## CSL Σ=3 asymmetric tilt boundary in fcc Rh, with (331) of one grain facing (5 5 11) of the other and a common [11̄0] tilt axis
r²SCAN results
minimum Rh-Rh distance: 2.57 Å